1. SrInP (Pnma): r2SCANh calculated density 4.68 g/cm3, formation energy with respect to competing phases 25 meV per atom
2. hexagonal Zr5N6 (P6_3/mcm, no. 193): r2SCAN meta-GGA calculated density 6.30 g/cm3, formation energy with respect to competing phases 106 meV per atom, cohesion energy 6.96 eV per atom, total density of states (TDOS) at EF 0.19 per eV per atom
3. monoclinic BiYS3 (P2_1/m, no. 11): r2SCAN+rVV10 calculated density 4.87 g/cm3, formation energy with respect to competing phases 60 meV per atom, cohesion energy 4.60 eV per atom
4. trigonal LaRb4Sb3O8 (P3m1, no. 156), spin polarization neglected: r2SCAN meta-GGA calculated density 4.75 g/cm3, cohesion energy 4.32 eV per atom
5. cubic AuTi3N (Pm-3m, no. 221): DFT (PBEsol) calculated density 8.62 g/cm3, total density of states (TDOS) at EF 1.16 per eV per atom
6. Y3ZnN (Pnma): r2SCAN meta-GGA calculated density 5.41 g/cm3, formation energy with respect to competing phases -30 meV per atom, cohesion energy 4.70 eV per atom, total density of states (TDOS) at EF 0.10 per eV per atom
7. orthorhombic Ir3Co7 (Amm2, no. 38): r2SCAN meta-GGA calculated density 13.59 g/cm3, formation energy with respect to competing phases 53 meV per atom, cohesion energy 5.39 eV per atom, total density of states (TDOS) at EF 0.92 per eV per atom
8. AgGe2Si21O48 (P1): r2SCAN meta-GGA calculated density 2.93 g/cm3, cohesion energy 6.13 eV per atom
9. rhombohedral Ru3CoY2 (R-3m, no. 166): r2SCAN meta-GGA calculated density 8.72 g/cm3, formation energy with respect to competing phases 12 meV per atom, cohesion energy 5.57 eV per atom, total density of states (TDOS) at EF 0.66 per eV per atom
10. tetragonal InAgPt2 (P4/mmm, no. 123): r2SCAN meta-GGA calculated density 15.26 g/cm3, formation energy with respect to competing phases 22 meV per atom, cohesion energy 4.52 eV per atom, total density of states (TDOS) at EF 0.25 per eV per atom
11. orthorhombic ZnMgO2 (Pmc2_1, no. 26): r2SCAN meta-GGA calculated density 4.28 g/cm3, formation energy with respect to competing phases 51 meV per atom, cohesion energy 4.47 eV per atom
12. tetragonal YNaTe4 (P4/nbm, no. 125): r2SCAN+rVV10 calculated density 5.65 g/cm3, formation energy with respect to competing phases 29 meV per atom, cohesion energy 3.59 eV per atom
13. cubic BeCd3Te4 (P-43m, no. 215): r2SCAN meta-GGA calculated density 5.61 g/cm3, formation energy with respect to competing phases 32 meV per atom, cohesion energy 2.52 eV per atom
14. cubic Al2Hf (Fd-3m, no. 227), spin polarization neglected: r2SCAN meta-GGA calculated density 7.52 g/cm3, cohesion energy 5.02 eV per atom, total density of states (TDOS) at EF 0.227 per eV per atom [expt.: Al2Hf (P63/mmc): density = 7.532 g/cm³ (X-ray)]
15. orthorhombic NiCu2TeO6 (Ibca, no. 73): r2SCAN+U calculated density 6.24 g/cm3, formation energy with respect to competing phases 12 meV per atom
16. tetragonal HgCuAgSiSe4 (I-4, no. 82): r2SCAN+rVV10 calculated density 6.27 g/cm3, formation energy with respect to competing phases 14 meV per atom, cohesion energy 3.26 eV per atom
17. SnHf2N MAX phase: r2SCAN meta-GGA calculated density 12.24 g/cm3, formation energy with respect to competing phases 65 meV per atom, cohesion energy 6.28 eV per atom, total density of states (TDOS) at EF 0.37 per eV per atom
18. monoclinic Sn2Li2S3 (C2/m, no. 12): r2SCAN+rVV10 calculated density 3.86 g/cm3, formation energy with respect to competing phases 44 meV per atom, cohesion energy 3.66 eV per atom
19. tetragonal Bi2O2Se (I4/mmm, no. 139): r2SCAN+rVV10 calculated density 9.55 g/cm3, formation energy with respect to competing phases -69 meV per atom, cohesion energy 3.78 eV per atom
20. orthorhombic ZnLi2SiS4 (Pmn2_1, no. 31): r2SCAN meta-GGA calculated density 2.53 g/cm3, formation energy with respect to competing phases 11 meV per atom, cohesion energy 3.81 eV per atom
21. cubic Ta3ZrN6 (Ia-3, no. 206): r2SCAN meta-GGA calculated density 10.00 g/cm3, formation energy with respect to competing phases 39 meV per atom, cohesion energy 7.20 eV per atom, total density of states (TDOS) at EF 0.36 per eV per atom
22. CuTaO3 (C2/m): r2SCAN meta-GGA calculated density 7.07 g/cm3, formation energy with respect to competing phases 42 meV per atom, cohesion energy 6.35 eV per atom
23. Co2Si (P-62m): r2SCAN meta-GGA calculated density 7.31 g/cm3, formation energy with respect to competing phases 67 meV per atom, cohesion energy 4.96 eV per atom, total density of states (TDOS) at EF 0.16 per eV per atom [expt.: Co2Si (α (orthorhombic), Pnma): density = 7.42 g/cm³]
24. Mg8CoAl15O32 (R-3m): r2SCAN meta-GGA calculated density 3.68 g/cm3, formation energy with respect to competing phases 0 meV per atom, cohesion energy 6.08 eV per atom